First-principles data

polar Pca2₁ phase of ZrO2 with 3.12 cat.% Zn and compensating vacancies on 1.56% of O sites, (001)-oriented film at -2% epitaxial strain, biaxial, one Zr31ZnO63 special quasirandom structure, uniform switching through the Pbcm phase, oxygen ions passing through the cation planes; DFT-LDA (remark: not checked against measurements); energy of the reversed state relative to the start, with the dopants left in place 0.0 meV per formula unit; spontaneous polarization (half the charge switched along c) 65.1 μC/cm²